First-principles data

According to r2SCAN, a (010) slab of Ni₃Co₂Th (Cmmm, orthorhombic) has a surface energy σ of 1.9 J/m².

According to r2SCAN, a (111) slab of AgCu₂Mn (Fm3̄m, cubic) has a surface energy σ of 1.6 J/m².

At the r2SCAN level, the (10-12) surface of ZrGe2O6 (P-31m) shows a surface energy σ of 1.4 J/m².

At the HSE06 level, ordered Mg₀.₄Cd₀.₆Te₀.₂S₀.₈ (I4̄m2, tetragonal) shows a theoretical band-gap energy of 1.7 eV.

At the r²SCAN+U level, Hf₄Cu₃SrO₁₂ (Im3̄, cubic) shows a heat of formation of -2.9 eV atom⁻¹.

At the r2SCAN level, WZr₃N₄ (Pm3̄m, cubic) shows a bulk modulus B of 280 GPa.

According to AFQMC on cohesion (against r²SCAN), Ga₂SiSe (I4̄2d, tetragonal) has a ΔE_coh (AFQMC − DFT) of 0.08 eV atom⁻¹.

At the G0W0@HSE06 with spin-orbit coupling level, BaYAgTe3 (Cmcm) shows an E_inv (G0W0, negative for inverted bands) of 1.96 eV and an energy margin of the topological classification (G0W0) of 1.96 eV.